{"formula": "BaAgZn2", "sg": "No. 166", "xc": "PET-OMat-S (machine-learned potential)", "remark": "without LO-TO splitting", "top zone-centre optical mode [cm^-1]": 152}
{"formula": "C8H5ClN4", "sg": "P-1", "xc": "rVV10", "wavenumber of the lowest-lying optical phonon at the Brillouin zone centre (negative if imaginary) [cm^-1]": 35.18}
{"formula": "SrCu4P3", "sg": "No. 123", "xc": "PET-OMat-S (machine-learned potential)", "volume [Å^3/atom]": 15.5}
{"formula": "Rh2Co8Ni", "sg": "No. 12", "xc": "PET-OMat-S (machine-learned potential)", "remark": "without LO-TO splitting", "top zone-centre optical mode [cm^-1]": 243}
{"formula": "FePt2Zn", "sg": "No. 47", "case": "spins parallel", "xc": "DFT-PBEsol", "magnetic moment [μB/atom]": 0.89}
{"formula": "Au2ZnGa3", "sg": "Pn-3m", "xc": "optPBE-vdW", "remark": "doubtful", "DOS near EF (about ±0.4 eV) [states/eV per atom]": 0.364}
{"formula": "Y2TiIrSi2", "sg": "No. 115", "xc": "DFT-r2SCAN", "volume [Å^3/atom]": 19.4}
{"formula": "GdVO4", "sg": "I41/amd", "case": "-0.75% biaxial strain in the (100) plane", "xc": "DFT-PBEsol", "electron effective mass [m₀]": 1.02}